First-principles data

compound; space group; case; functional; remark; hole eff. mass (directional harmonic avg.) [m₀]
double perovskite Ba2CaWO6; Fm-3m; under biaxial strain of +0.8% in the (001) plane; PBEsol; doubtful; 1.678